optB88-vdW//rev-vdW-DF2 run on SiH4* dissociating to SiH3* + H* on Ni/Si-terminated NiSi(111) at 1.3 iPr-amd/nm², 1.54 nm² cell, iPr-amd: N,N'-diisopropylacetamidinate (remark: the same calculation in rev-vdW-DF2 missed its lab check on clean surfaces' barriers; no saddle was found on the path; the clean surface's cell may differ in width; the clean surface's value is doubtful; it binds differently on the clean surface) finished: energy of the proposed path's top less that on the clean surface, both relative to the gas = 0.00 eV
rev-vdW-DF2 run on reaction Mo((CH3)3CN)2Cl2* → Mo((CH3)3CN)2Cl* + Cl* on Mo(110) precovered with 9.1 NH per nm², lateral cell area: 1.75 nm² (remark: this method missed its lab check on clean surfaces' barriers; the layer has a lower arrangement that the search missed; the barrier may be far too high, as the path may not begin at the reactant's lowest pose; no saddle was found on the path; the clean surface's value is doubtful) finished: energy of the proposed path's top less that on the clean surface, both relative to the gas = 2.35 eV
RPBE//rev-vdW-DF2 run on reaction AlH(CH3)2* → AlH(CH3)* + CH3* on Al-terminated γ-TiAl(110) precovered with 7.3 I per nm², lateral cell area: 1.37 nm² (remark: the layer has a lower arrangement that the search missed; the barrier may be too high, as the path starts above the reactants' lowest state; the surface itself rearranges; counts from the reactant's rearranged layer; the top may be too high, as its layer is in a higher form than the reactant's; the search may have missed a lower arrangement of the layer; may include a further rebuilding of the surface; no saddle was found on the path; it binds differently on the clean surface; the clean surface's value is doubtful) finished: energy of the proposed path's top less that on the clean surface, both relative to the gas = 2.02 eV